Computed values

We ran r2SCAN on S substituting for O adjacent to Sc substituting for Hf (S_O–Sc_Hf) in monoclinic hafnium oxide (P21/c, monoclinic) (remark: a level of S_O–Sc_Hf may be missing) and found that its binding energy (positive if they attract) (S_O(+4) + Sc_Hf(-1) → S_O–Sc_Hf(+3)) is 1.44 eV, its binding energy (positive if they attract) (S_O(+2) + Sc_Hf(-1) → S_O–Sc_Hf(+1)) is 0.97 eV and its binding energy (positive if they attract) (S_O(0) + Sc_Hf(-1) → S_O–Sc_Hf(-1)) is 0.31 eV.